Simulation summary

According to PBEsol, Re diffusion along the Mo(110)/Ti-terminated TiN(111) coincidence interface (14:13 heterointerface supercell, azimuthal angle 0.8°, misfit strain of 0.2% and -2.7% accommodated in TiN) (remark: the same calculation in r2SCAN missed its lab check; an idealized interface; may depend on the cell's width) has an activation energy in the easiest direction minus the bulk value of -0.17 eV and a lowest grain-boundary diffusion activation energy relative to bulk, including the segregation energy of -0.47 eV.
At the harmonic transition-state theory on rev-vdW-DF2 level, the dissociation of adsorbed MoO2Br2 into adsorbed MoO2Br and Br on Al-precovered Mo(110) (14.3 Al atoms per nm²) (surface cell area 1.12 nm²) (remark: this method missed its lab check on clean surfaces' barriers; may be too fast, as any rise to the separated fragments isn't counted) shows a log10 γ at 300 °C, γ = reaction probability per gas-surface collision of 0.0.
According to ωB97M-V//ωB97X-D3(BJ), gaseous Ru(OH)Cl3 has a spin multiplicity of the ground state of 1.
At the RPBE//rev-vdW-DF2 level, Ru(CO)5_ads → Ru(CO)4_ads + CO_ads on the Ru(0001) slab (areal density of preadsorbed CO = 7.5 nm⁻²) (surface cell area 1.59 nm²) (remark: a ligand is bound by another atom than usual; an adsorbed state may be short-lived; the saddle has no imaginary mode on a rigid slab) shows a transition-state energy relative to the adsorbed reactant of 0.14 eV.
According to r²SCAN+rVV10, the etch step Br2(g) → Br (on a further Ge) + Br (on a further Ge), with the surface's Ge-Ge and Ge-Ge parted, and Ge-F formed, and Ge-F parted (the first reaction of Br2 near the Ge-Ge back bond of (*Ge)GeF3; once the site has reacted with 2 F2) on Ge(111) whose top-layer Ge atoms each carry one F (1.25 nm² surface cell) (remark: an adsorbed atom starts beneath the surface) has a Br···Br separation in the transition state, a bond that is broken of 2.63 Å and a lower-bound estimate of the imaginary harmonic frequency at the transition state of 77 1/cm.
At the HSE06+rVV10 on r²SCAN+rVV10 geometries level, single Nb atom on freestanding 1T-HfS2 monolayer with two S vacancies at nearest sites on opposite faces (adsorption geometry, 46-atom sheet under periodic boundary conditions) (remark: the spin state depends on the k-mesh) shows an absolute HOMO level on the vacuum scale, atom side of -4.81 eV and a LUMO energy referenced to vacuum at the atom-bearing face of -4.49 eV.
At the r²SCAN with HSE06 band edges level, a Mo interstitial (Mo_{i}) in ordered Sc0.125Al0.875N [Cm, #8] (ordered phase of the alloy, optimal growth conditions for incorporation, Mo chemical potential 0 eV relative to its elemental reference) (remark: a lower state may be missing; an unsure finite-size correction; not checked against measurements) shows a defect formation energy of the -4 charge state for E_F at the valence band edge of 29.95 eV.
According to PBEsol, the band of the C-N stretch of N bonded to C and Mo (mixed with the Mo-N stretch of N bonded to C and Mo; the 3rd highest in wavenumber of 3 such; 2 modes per cell) at the reacting site after the step Si-H* + Mo(NtBu)2(NMe2)2 → Si-Mo(NtBu)2(NMe2)* + HNMe2 on hydrogen-terminated silicon (100)-(2×1) with one hydrogen atom at each end of every dimer (cell area 1.2 nm²) (remark: not checked against measurements; the product may have lower forms) has an infrared intensity per cell for polarization perpendicular to the surface of 0.1 km/mol.
At the HSE06 ΔSCF on r²SCAN geometries level, an O atom (neighbours Ga at 1.81 Å (which has 4 O), Ga at 1.87 Å (4 O), In at 2.17 Å (4 O); 2.36 Å from the defect) at interstitial H (charge -1; as H on metal; nearest metals Ga at 1.8 Å, In at 2.0 Å, In at 2.7 Å, Ga at 3.2 Å and In at 3.4 Å) in amorphous In-Ga oxide (In:Ga = 1:2) (remark: not checked against measurements; a learned potential made the glass; usually not the lowest form at this charge; without the cell's charged background, about 0.2 eV higher per unit of positive charge) shows an E_B(O 1s) − ⟨E_B(O 1s, defect-free film)⟩ of 0.15 eV.
At the optB86b-vdW on r²SCAN geometries level, dissolved Fe in RuTi [Pm-3m] (rich limits set by the pure elements or spontaneous vacancies, ignoring other compounds) (remark: the same calculation in r2SCAN missed its lab check; this route is in doubt) shows a Ru-rich equilibrium activation enthalpy of diffusion via V_Ru, with its most stable site as the zero of energy of 7.07 eV, a Ru-rich equilibrium activation enthalpy of diffusion via V_Ti, with its most stable site as the zero of energy of 4.67 eV, a Ti-rich equilibrium activation enthalpy of diffusion via V_Ru, with its most stable site as the zero of energy of 5.16 eV and a Ti-rich equilibrium activation enthalpy of diffusion via V_Ti, with its most stable site as the zero of energy of 8.87 eV.
At the r²SCAN-D4/SMD//B3LYP-D4 level, the aqueous cleavage of the Ge-Si bond of Ge(OH)-Si at a corner of a ten-atom cage cut from silicon and capped with H, as on a (111) face, with Si elsewhere (a cluster model of SiGe) by water (3 further explicit waters, in pure water, direct path with no adduct) (remark: this method missed its lab check; the change with temperature is unreliable; ωB97M-V's barriers for Ge and SiGe are far above those from measured etch rates) shows a log10 of the Eyring rate constant per bond (s⁻¹) in pure water at 80 °C of -9.5 and a log10 of the Eyring rate constant per bond (s⁻¹) in pure water at 160 °C of -6.9.
At the r²SCAN on HSE06 geometries level, C on B's site next to interstitial H in h-BN [P63/mmc] (at the measured lattice, charge +1, spin 1/2, about C3v symmetry, nucleus: B with 3 N at 1.43 to 1.47 Å, 2.9 Å from the atom with the most spin, mean of 6 alike) (remark: this charge is never the stable one) shows a ¹¹B quadrupolar coupling constant C_Q of 3.59 MHz and a net spin within the atom's Voronoi cell of -0.001 electrons.
At the HSE06 level, a Ge–Fe defect pair (Ge_{Ga}–Fe_{Ga}) in β-Ga2O3 (minimum-energy configuration at every charge state) (remark: the supercell may bias an open shell's anisotropy; its two charges lie on unlike sites or axes; not checked against measurements) shows a (+1/0) charge transition level above the VBM at -1.5% hydrostatic volume change of 3.339 eV, a (+1/0) charge transition level above the VBM at +1.5% hydrostatic volume change of 3.241 eV, a thermodynamic transition level ε(+1/0) relative to the valence band maximum under -2% biaxial strain in the (001) plane of 3.394 eV, a thermodynamic transition level ε(+1/0) relative to the valence band maximum under +2% biaxial strain in the (001) plane of 3.074 eV, a Fermi level above E_V at which the stable charge state changes between +1 and 0, at -1% strain under uniaxial stress along [100] of 3.298 eV and a Fermi level above E_V at which the stable charge state changes between +1 and 0, at +1% strain under uniaxial stress along [100] of 3.280 eV.
At the r²SCAN+rVV10 level, the reaction Hf* + 4 F* + CO(g) → Hf vacancy + HfF4(CO)(g) at a top Hf atom (originally bonded to 6 F; already out on the surface, 6.3 Å from its lattice site) on HfO2(-111) (monoclinic, fluorinated surface, 18.3 F/nm²) (restructured surface, 1.31 nm² supercell) (remark: not checked against measurements; the surface has many rebuilt forms, and lower ones may exist; the surface is metastable, as it has a lower form) shows an energy change of the overall reaction per etched atom of 2.23 eV.
According to transition-state theory with Eckart tunneling on ωB97M-V//ωB97X-D3(BJ), the gas-phase proton-transfer reaction Ga(CH3)(NH2)2 + NH3 → Ga(NH2)3 + CH4 (remark: this method missed its lab check on rates) has a log₁₀[k_∞(100 °C)/(cm³ molec⁻¹ s⁻¹)] of -28.5, a log₁₀[k_∞(200 °C)/(cm³ molec⁻¹ s⁻¹)] of -25.5, a log₁₀[k_∞(300 °C)/(cm³ molec⁻¹ s⁻¹)] of -23.4 and a log₁₀[k_∞(400 °C)/(cm³ molec⁻¹ s⁻¹)] of -21.9.
At the G0W0@ωB97X-D3(BJ)//ωB97X-D3(BJ) level, gaseous Pd(MeCp)(allyl) (name: (allyl)(methylcyclopentadienyl)palladium) (remark: not checked against measurements) shows a binding energy of the occupied level numbered 19 from the HOMO, degenerate sets counted once of 17.7 eV, a binding energy of the occupied level numbered 20 from the HOMO, degenerate sets counted once of 18.7 eV, a binding energy of the occupied level numbered 21 from the HOMO, degenerate sets counted once of 20.9 eV, a binding energy of the occupied level numbered 22 from the HOMO, degenerate sets counted once of 21.9 eV, a binding energy of the occupied level numbered 23 from the HOMO, degenerate sets counted once of 23.5 eV and a binding energy of the occupied level numbered 24 from the HOMO, degenerate sets counted once of 25.3 eV.
According to transition-state theory on RPBE with PBEsol's prefactor, a single Sn atom adsorbed at an A-type, square-microfaceted step of Pt(111) (remark: the same calculation in r2SCAN+rVV10 missed its lab check on barriers) has a hop frequency per pathway for crossing the descending step at 25 °C of 1.1e+07 s⁻¹, a hop frequency per pathway for crossing the descending step at 100 °C of 1.2e+08 s⁻¹, a hop frequency per pathway for crossing the descending step at 250 °C of 1.8e+09 s⁻¹ and a hop frequency per pathway for crossing the descending step at 400 °C of 8.4e+09 s⁻¹.
According to HISS, N on O's site in amorphous In-Ga-Zn oxide (In:Ga:Zn = 1:1:4) (at an O site originally bonded to Ga at 1.83 Å, Zn at 1.98 Å, In at 2.05 Å) (remark: a learned potential made the glass; not checked against measurements, and a related check on crystals missed; a single hole may be bound too weakly; one site in one model; includes a lasting rearrangement of the glass) has a correlation energy U including structural relaxation of 0.09 eV.
At the PBEsol + defect scattering theory level, a vacancy–O defect pair (Va_{Al}–O_{i}) in Al3Zr [I4/mmm, #139] (V_Al(4e) in the D0_23 structure) (remark: not checked against measurements) shows an average residual resistivity per at.% over crystal directions, dilute limit of 51.9 μΩ cm per at.%.
At the optB86b-vdW level, an antiparallel bilayer of CdI2-type ZnBr2 on PtSe2 sliding from AbC AcB to AbC BaC stacking (sites lettered from the bottom, anions in capitals, strained to a common lattice) (remark: not checked against measurements; sensitive to the choice of valence shells) shows an interlayer binding energy per area in AbC BaC stacking of 18.51 meV/Å², an activation energy for interlayer sliding from AbC BaC stacking of 14.83 meV per unit cell, a ΔE_b/A for sliding out of AbC BaC stacking of 1.238 meV/Å², an activation energy for interlayer sliding from AbC AcB stacking of 12.17 meV per unit cell and a max. interlayer shear stress τ_max leaving AbC BaC stacking order of 271 MPa.
At the HISS + transition-state theory with r²SCAN prefactors level, V_O in a-InGaZnO4 (cooling rate 270 K/ps) (mean across sites) (remark: a learned potential made the glass; not checked against measurements; in r2SCAN it would probably ionise first at most sites; a larger cell would probably lower r2SCAN's barrier at most sites) shows a lg(k/s⁻¹) of lowest-barrier vacancy hopping at 100 °C in charge state 0 of -11.9, a lg(k/s⁻¹) of lowest-barrier vacancy hopping at 250 °C in charge state 0 of -4.5 and a lg(k/s⁻¹) of lowest-barrier vacancy hopping at 400 °C in charge state 0 of -0.4.
According to r²SCAN+rVV10, an isolated slab of 6 cation layers cleaved from bulk rutile TiO2 (P42/mnm) along the (100) plane ((2×2) surface cell of 54 Å², 5 HF adsorbed per side) (remark: not checked against measurements; some molecules are loosely bound and turn easily; sensitive to the arrangement of H; the k-mesh can miss a band edge) has an electron affinity from the bulk CBM, averaged over both surfaces of 4.96 eV.
According to a mean-field microkinetic model on r²SCAN+rVV10//rev-vdW-DF2 (worse than guessing on published processes), thermal ALD of NiAl on Al/Ni-terminated NiAl(110) from Ni(CO)4, then Al(CH3)3 (doses: 10 Pa for 2 s then 100 Pa for 10 s, with 5 s purges) (remark: this model missed its lab check; growth from the precursor alone may be false; the model has no sink for the precursor's carbon, so any that stays limits growth; saturation is unsure, as dense layers rebuild the surface; unlimited, CVD-like growth from an endless supply of gas, off the film's composition, with solid C favoured; not yet steady) has a net Al deposition per ALD cycle at 200 °C of 0.00 atoms/nm² and a net Ni deposition per ALD cycle at 200 °C of 1.2 atoms/nm².
At the DD-r²SCAN level, substitutional Y on the Zr site (Y_{Zr}) in zircon (ZrSiO4) (N↑ − N↓ equivalent to 1 μB at q = 0 and 0 μB at q = -1) (remark: the carrier changes its orbital on the way; from an extrapolated curve; such barriers missed their lab check, and real ones can be far lower) shows a classical barrier to hole trapping by the defect in charge state -1, from configuration-coordinate curves of 0.04 eV.